DFT results

1. AlN, B migration by the interstitial mechanism, wurtzite, charge -1, unpaired electrons: 2: HSE06 hybrid DFT (remark: If the spin changes on the way, to 0 unpaired electrons, the barrier in r2SCAN could be as low as 0.70 eV; In HSE06 the form with 0 unpaired electrons is 0.08 eV lower, and its own barrier is 0.64 eV; this method missed its lab check) migration barrier (within the (0 0 1) plane) 2.00 eV
2. YIr2Si2 (space group P4/nmm), (001) surface, ending in Y over Ir and, on the other side, ending in Si over 2 Ir: r2SCAN meta-GGA mean surface energy 1.84 J/m², mean tensile surface stress averaged over directions 0.7 N/m